Calculated properties

compound	case	method	result
aqueous [Zn(H2PO4)3(H2O)3]⁻	octahedral, singlet, ligand bound by 2 phosphoryl O and 1 phosphoryl OH, protonated at coordinated phosphoryl O and phosphoryl O ×5; ligand, in any protonation state: phosphate	ωB97M-V/SMD//B3LYP-D4 with no outer waters	HOMO energy -10.278 eV; LUMO energy (may be a diffuse state) 0.481 eV; continuum solvation energy -357.1 kJ/mol; dipole moment (about the center of mass) 21.26 D
[Cd(CH2N5)2(H2O)4] in aqueous solution	distorted octahedral, singlet, ligand bound by 2 ring N; ligand, in any protonation state: 5-aminotetrazolate	ωB97M-V/SMD//B3LYP-D4 with no outer waters	HOMO energy -8.760 eV; LUMO energy (may be a diffuse state) 0.678 eV; continuum solvation energy -153.9 kJ/mol; dipole moment 8.62 D
aqueous [Ca(C2H3O2)(OH)(H2O)4]	distorted capped octahedral, singlet, ligand bound by 2 carboxyl O; ligand, in any protonation state: acetate	ωB97M-V/SMD//B3LYP-D4 with no outer waters	HOMO energy -10.154 eV; LUMO energy (may be a diffuse state) 0.507 eV; continuum solvation energy -151.3 kJ/mol; dipole moment 11.05 D
[Mn(C6H5O7)(OH)(H2O)4]²⁻ dianion in the aqueous phase	distorted octahedral, sextet, ligand bound by 1 carboxyl O, protonated at alcohol O; ligand, in any protonation state: citrate	ωB97M-V/SMD//B3LYP-D4 with no outer waters	HOMO energy -8.412 eV; LUMO energy (may be a diffuse state) 0.717 eV; continuum solvation energy -806.3 kJ/mol; dipole moment (about the center of mass) 18.49 D